DFT results

* InCuY2Se4 in Cmcm, No. 63: r2SCAN+rVV10 electric field gradient (EFG) Vzz at yttrium nuclei 0.52 ×10²¹ V/m², EFG asymmetry parameter η at the Y site 0.43, electric field gradient (EFG) Vzz at copper nuclei 2.27 ×10²¹ V/m², EFG asymmetry parameter η at the Cu site 0.85, absolute value of eQV_zz/h at the copper nucleus 12.1 MHz, highest-frequency Cu NQR line 6.74 MHz
* GaFe6Ti in P4/mmm, No. 123: r2SCAN electric field gradient (EFG) Vzz at titanium nuclei -1.58 ×10²¹ V/m², EFG asymmetry parameter η at the Ti site 0.00, absolute value of eQV_zz/h at the titanium nucleus 9.44 MHz, highest-frequency Ti NQR line 2.02 MHz, electric field gradient (EFG) Vzz at gallium nuclei -0.11 ×10²¹ V/m², EFG asymmetry parameter η at the Ga site 0.00